Computed values

Ga6InSb7 in R3m | PET-MAD-S 1.6 (machine-learned potential) | E_f: -0.23 eV atom⁻¹
orthorhombic calcium fluoride CaF2 in #26 | PW91 | E_f: -3.77 eV atom⁻¹ [experiment: CaF2 (Fm-3m): formation enthalpy = -290.3 kcal/mol]
CdIn4As4S in R3m | LDA (remark: doubtful: it includes the strain energy of another functional's geometry) | E_f: -0.30 eV atom⁻¹
LaPdBiSb in P4/nmm | r2SCAN+SOC | E_f: -0.94 eV atom⁻¹
tetragonal silver gold chloride Ag3AuCl4 in #139 | PET-OMat-S (machine-learned potential) | E_f: -0.41 eV atom⁻¹
monoclinic Pd3PtGe2Si2 in #6 | PBEsol | E_f: -0.58 eV atom⁻¹
Ba2TiNbTe6 in P-3m1 | revPBE (remark: doubtful: it includes the strain energy of another functional's geometry) | E_f: -0.94 eV atom⁻¹
ScInN2 in P3m1 | PET-MAD-S 1.6 (machine-learned potential) | E_f: -1.02 eV atom⁻¹